First-principles data

magnesium tin arsenide (Mg₂Sn₂As₃) in R3m; DFT-PBE; volume: 24.0 A^3/atom
GeNiPdSi in Pmn2₁; PET-OMat-S (machine-learned potential); bulk modulus B: 136 GPa